First-principles data

Task: estimate the r2SCAN result for Mg2In2Sn3 (space group Cmmm).
Answer: resistivity–mean free path product along the worst axis 13.0 ×10⁻¹⁶ Ω m²

Q: What does r2SCAN give for Ca3Ni2P3 (space group Cmcm)?
A: The resistivity–mean free path product along the worst axis is 152 ×10⁻¹⁶ Ω m².

Q: What does r2SCAN give for Ni$_{7}$AlSb$_{2}$As$_{2}$ (space group I4/mmm, No. 139)?
A: The resistivity–mean free path product along the worst axis is 57.1 ×10⁻¹⁶ Ω m².

Task: estimate the r2SCAN result for Y$_{3}$Fe$_{7}$B$_{2}$ (space group P6$_{3}$/mmc, No. 194).
Answer: resistivity–mean free path product along the worst axis 30.9 ×10⁻¹⁶ Ω m² and transport spin polarization 47 %